Calculated properties

compound	symmetry	theory	θ_D from elastic constants [K]
titanium silicide (Ti2Si3)	Fdd2	DFT-PBEsol	544.1
silver magnesium iodide (Ag2MgI4)	P-42m	DFT-PBEsol	110.5
Ru-Pt-Ni compound Ru2PtNi	P4mm	DFT-PBEsol	461.8
ScBr2I	Cmcm	DFT-r2SCAN	136.6
yttrium indium bismuth oxide (Y2InBiO7)	Ama2	SevenNet-0 (machine-learned potential)	410.3
Ir-Zn-Al compound Ir2ZnAl	P4/mmm	DFT-HSE06	410.4
ZrSn2O6	P-31m	LDA+U	548.0
LiThNS	R-3m	optPBE-vdW	342.8
Ba2SrSO6	Fm-3m	DFT-PBEsol	455.1
Cd7S3Te4	Imm2	DFT-PBEsol	179.6
Ba-Pd-Zn-Al compound BaPdZnAl	R3m	DFT-HSE06	196.8
lithium silver chloride (LiAgCl2)	P-4m2	AM05	158.5